First-principles data

According to HISS, interstitial O2 in a-InGaZnO4 (mean over sites beside voids) (remark: a learned potential made the glass; not checked against measurements, and a related check on crystals missed) has a (0/−2) defect level below the bottom of the conduction band of 1.04 eV, a (0/−1) defect level below the bottom of the conduction band of 1.24 eV and a (−1/−2) defect level below the bottom of the conduction band of 0.82 eV.